Calculated properties

Crystal	Space group	System	Functional	Remark	Result
4H-carborundum	-	Mg–Cl defect pair (Mg<sub>Si</sub>–Cl<sub>C</sub>), 4H host, defect with charge +1 and Cs point-group symmetry	r²SCAN	the structure may be metastable in r2SCAN	mean distance from Mg to 3 C neighbours (for the defect's Mg) 2.012 Å; net spin moment 0 μB
Ta(CH<sub>3</sub>)(NH<sub>2</sub>)<sub>2</sub>Cl<sub>2</sub> + NH<sub>3</sub> → Ta(NH<sub>2</sub>)<sub>3</sub>Cl<sub>2</sub> + CH<sub>4</sub> (gas-phase protonolysis)	-	-	transition-state theory with Eckart tunneling on PBE0-D3(BJ)//ωB97X-D3(BJ)	the same calculation in ωB97M-V missed its lab check on rates	log10 of the rate constant in cm³ molecule⁻¹ s⁻¹ (100 °C, high-pressure limit) -18.9; log10 of the rate constant in cm³ molecule⁻¹ s⁻¹ (200 °C, high-pressure limit) -18.1; log10 of the rate constant in cm³ molecule⁻¹ s⁻¹ (300 °C, high-pressure limit) -17.5; log10 of the rate constant in cm³ molecule⁻¹ s⁻¹ (400 °C, high-pressure limit) -17.0
elemental silicon-I	-	S–As defect pair (S<sub>Si</sub>–As<sub>Si</sub>), charge 0, spin 1/2, about Cs symmetry, nucleus: Si with 4 Si at 2.36 to 2.37 Å, 5.88 Å from the atom with the most spin, mean of 2 alike	DD-PBE0 on HSE06 geometries	the cell is far too small for this state	net spin on the atom (in its Voronoi cell) 0.008 electrons
amorphous In-Ga mixed oxide with a molar In-to-Ga ratio of 3:1	-	O atom (bonded to 2 In and 1 Ga; 2.50 Å from the defect) at an O vacancy (charge +2; the missing O was bonded to 4 In; nearest metals In at 2.5 Å, In at 2.6 Å, In at 2.7 Å, In at 2.8 Å and Ga at 2.9 Å)	HSE06 on r²SCAN geometries	such values missed their lab check; a learned potential made the glass	quadrupole coupling C_Q of ¹⁷O 4.06 MHz
rearranged form of bare monoclinic HfO2(001), then modified (added HCl: 5.7 per nm²)	-	recoil ejection of HfCl2 from the surface, 10.75 eV recoil along the outward surface normal applied to HfCl<sub>2</sub> as a unit, bridging ligands included, 5 Hf-O and 1 Cl-Hf surface bonds, Hf 2.20 Å beneath the topmost atom, 1.06 nm² supercell, T = 0 K, single MD trajectory, fragment taken as the kicked atoms with any ligands carried along, less any that detached	r²SCAN molecular dynamics	may be off, as the trajectory didn't conserve energy well	kinetic energy of the departing fragment along the normal (at 317.39 fs) 0.09 eV; kinetic energy of the departing fragment along the normal (at 498.89 fs) 0.35 eV; kinetic energy of the departing fragment along the normal (at 601.79 fs) 0.26 eV
ZnS (zinc monosulfide)	No. 186	wurtzite, uniaxial tension along [10-10], all other stress components relaxed	r²SCAN	not checked against measurements	engineering tensile strain at the peak stress 15.4 %
second transition state in the aqueous cleavage of the Si-Si bond of Si(SiH<sub>3</sub>)(OH)<sub>2</sub>-SiH<sub>3</sub> (a cluster model of silicon) by F⁻	-	2 further explicit waters, etchant at 1 mol/L, associative path; at this point: Si-Si breaks	B3LYP-D4/C-PCM	-	Si-Si distance (bond to the leaving group) 3.035 Å; magnitude of the imaginary frequency 101 cm-1
clean TiN(100) surface	-	Cl atom (bonded to Si, and to Ti of the surface; Cl-Si 2.17 Å, Cl-surface Ti 2.71 Å) of intact adsorbed SiMeCl3, 0.86 nm⁻² coverage	PBEsol ΔSCF on r²SCAN+rVV10 geometries	its lab check passed, but had no case like this; at best metastable, as a reacted form is lower	core-level Cl 2p3/2 binding energy (from the Fermi level, calibrated to one measured line) 200.02 eV
amorphous SiO2 with 4.1 F per nm²	-	etch step (*O)2SiF2 + ClF3(g) → (*O)SiF3 + *OClF2 (ClF3 breaking the Si-O back bond), at the Si that starts bonded to F at 1.56, F at 1.58, O at 1.60 and O at 1.61 Å, whose 1.61 Å bond breaks, 1.45 nm² cell	r²SCAN+rVV10	one patch of a glass that a learned potential made; one site of one small amorphous model; the surface is metastable, as it has a lower form	Si-F distance at the transition state (a bond that the reaction forms) 1.72 Å; O-Cl distance at the transition state (a bond that the reaction forms) 2.20 Å; F-Cl distance at the transition state (a bond that the reaction breaks) 2.09 Å; Si-O distance at the transition state (a bond that the reaction breaks) 1.85 Å
hexagonal lanthanum sesquioxide	No. 164	H–Ge defect pair (H<sub>i</sub>–Ge<sub>La</sub>), charge +2, atom: O with 5 La at 2.40 to 2.81 Å, 3.6 Å from the defect	r²SCAN ΔSCF	such values missed their lab check	core-level O 1s binding-energy shift (relative to the same site in the perfect crystal) -0.08 eV; core-level O 1s binding-energy shift (relative to the mean over O's sites in the perfect crystal) -0.35 eV; initial-state part of the O 1s shift (relative to the same site in the perfect crystal) -0.17 eV; final-state (screening) part of the O 1s shift (relative to the same site in the perfect crystal) 0.09 eV
an O vacancy with added Se near the interface of amorphous Al2O3 on amorphous InGaZnO4	-	0.2 Å into the amorphous InGaZnO4 from interface 1	HISS	one site in one model; a metastable level in HSE06; the glass itself may hold the carrier; includes a wider rearrangement of the stack; its depth differs with its charge; the same calculation in HSE06 missed its lab check	transition level above valence band of amorphous InGaZnO4 (+2/+1) 3.47 eV
Zn_i near the amorphous SiO<sub>2</sub>/amorphous InGaZnO<sub>4</sub> interface, model 2	-	6.6 Å into the amorphous InGaZnO4 from interface 2, bonded to 4 O at charge +2, Fermi level at the VBM of amorphous InGaZnO4, against hcp Zn	r²SCAN	one site in one model; includes a wider rearrangement of the stack; the defect moves or rebonds away from this site; not converged with the cell's size; not checked against measurements	formation energy (charge +2) -3.68 eV
N on Si's site near the interface of SiO2 on the polar faces of 4H-SiC	-	0.6 Å into the 4H-SiC from interface 2, the C face, (000-1), of 4H-SiC against SiO2, at a site bonded to 4 C	TASK	one site in one model; one charge is only metastable; includes a wider rearrangement of the stack; the same calculation in HSE06 missed its lab check	transition level above valence band of 4H-SiC (-1/-2) 4.10 eV; transition level above valence band of 4H-SiC (-1/-3) 3.92 eV; transition level above valence band of 4H-SiC (-2/-3) 3.74 eV
gaseous GaFCl	-	name: chlorofluorogallium	binary-encounter-Bethe (BEB) theory on G0W0 levels//ωB97X-D3(BJ)	not checked against measurements	total electron-impact ionization cross section at 70 eV 7.26 Å²; total electron-impact ionization cross section at 100 eV 7.28 Å²; total electron-impact ionization cross section at 200 eV 6.20 Å²; total electron-impact ionization cross section at 500 eV 3.99 Å²; total electron-impact ionization cross section at 1000 eV 2.55 Å²
WC (tungsten monocarbide)	No. 187	freestanding (0001) thin film (t = 1.28 nm), conduction along [1-100] at 300 K, ordered array of 6.8 chlorine adatoms per nm² on the upper face of 9 atomic layers ending in tungsten on both sides	r²SCAN	not checked against measurements; the adsorbed atoms are so close that they probably repel and overlap	ballistic conductance per width (Fermi level shifted by -0.2 eV) 5.33 G₀/nm; ballistic conductance per width (Fermi level shifted by -0.1 eV) 5.33 G₀/nm; ballistic conductance per width (Fermi level shifted by +0.1 eV) 6.01 G₀/nm; ballistic conductance per width (Fermi level shifted by +0.2 eV) 6.02 G₀/nm
clean GaN(10-10) surface	-	surface Ga atom (bonded to 3 N, and to Cl of the adsorbate; level with the adsorbate-free surface's top heavy atom; one of 2 alike) beside intact adsorbed AlCl3, 1.01 nm⁻² coverage	r²SCAN on r²SCAN+rVV10 geometries	at best metastable, as a reacted form is lower	Bader charge of Ga (ground state) 1.59 e; Bader charge of Ga (with the core hole, counting its charge) 1.89 e